DFT results

monoclinic ordered Cd₀.₄Hg₀.₄Zn₀.₂S₀.₂Te₀.₈ [Cm]; MACE-MPA-0 (machine-learned potential); transverse elastic wave velocity in the polycrystal: 1.539 km/s; Debye temperature from elastic constants: 159.9 K
hexagonal MoHfN₂ [P6̄m2]; AM05; density of electronic states g(E) within roughly 0.4 eV on either side of the Fermi level: 0.449 states/eV per atom